Simulation summary

PBEsol on HSE06 geometries gives N incorporated on the O sublattice (N_O) in corundum (aluminum(III) oxide) (0 charge state, S = 1/2, symmetry close to C2) a total spin population on the Al atoms of 0.04 electrons, a total spin population on the N atoms of 0.74 electrons and a total spin population on the O atoms of 0.22 electrons.